Simulation summary

ordered LaCo$_{2}$Ga$_{0.5}$Al$_{0.5}$ in P-3m1
functional: DFT (r2SCAN)
Drude plasma energy ħΩ_p: 3.81 eV
RMS Fermi velocity: 4.40 ×10⁵ m/s
bulk resistivity × electron mean free path: 16.8 ×10⁻¹⁶ Ω m²
plasma frequency along the direction where it is lowest: 3.26 eV
maximum Drude plasma frequency: 4.06 eV
resistivity scaling figure of merit ρλ for the best axis: 15.6 ×10⁻¹⁶ Ω m²

UIr3 in Pm-3m
functional: DFT (r2SCAN)
450 nm reflectance: 50 %
550 nm reflectance: 55 %
633 nm reflectance: 50 %
650 nm reflectance: 51 %

GeSe$_{2}$ in Ibam
functional: r²SCAN+rVV10 shifted to the HSE06 gap
real part of the refractive index for E ∥ a at 589 nm: 2.54
refractive index at 589 nm for light polarized along b: 2.54
index of refraction along c at a wavelength of 589 nm: 2.89
measured: GeSe2 (phase not stated): refractive index = 3.32 (at 589 nm, greatest principal value), refractive index = 2.83 (at 589 nm, middle principal value)

RhSiTe in P2$_{1}$/c
functional: DFT (r2SCAN)
mean Bader charge on rhodium atoms: -0.70 e
mean Bader charge on silicon atoms: 0.81 e
mean Bader charge on tellurium atoms: -0.11 e

BaBAsS$_{4}$ in Pnma
functional: r²SCAN+rVV10
elastic modulus c$_{11}$: 41.6 GPa
elastic modulus c$_{12}$: 11.2 GPa
elastic modulus c$_{13}$: 16.6 GPa
elastic modulus c$_{22}$: 136 GPa
elastic modulus c$_{23}$: 14.9 GPa
elastic modulus c$_{33}$: 53.4 GPa

NbRhGe in P-6m2
functional: DFT (r2SCAN)
average Bader volume per Nb atom: 13.6 Å3
average Bader volume per Rh atom: 17.0 Å3
average Bader volume per Ge atom: 15.2 Å3

Ti2Ga3 in P4/m
functional: DFT (r2SCAN)
enthalpy of formation: -0.51 eV atom⁻¹

RbZnNpS$_{3}$ in Cmcm
functional: r²SCAN+rVV10
Zn–S nearest-neighbor distance: 2.30 Å
Np–S nearest-neighbor distance: 2.81 Å
Rb–S nearest-neighbor distance: 3.35 Å

Pa2ZnAl3 in P63/mmc
functional: DFT (r2SCAN)
density of states at the Fermi energy including spin-orbit interaction: 0.94 per eV per atom

CoSc2O4 in Fd-3m
functional: r²SCAN+U
Co 3d electron count per atom (filled states): 7.2
normalized first moment of the occupied Co 3d projected density of states about the VBM: -2.50 eV
Sc 3d electron count per atom (filled states): 1.2
normalized first moment of the occupied Sc 3d projected density of states about the VBM: -2.92 eV
O 2p electron count per atom (filled states): 5.1
normalized first moment of the occupied O 2p projected density of states about the VBM: -2.52 eV

La$_{2}$Ag$_{4}$Zn$_{3}$Ga in P-4m2
functional: DFT (r2SCAN)
real relative permittivity (n² − k²) at 633 nm: -11
imaginary relative permittivity (2nk) at 633 nm: 12

C$_{5}$H$_{4}$N$_{4}$S in Ibam
functional: hybrid DFT (HSE06)
theoretical band gap: 3.10 eV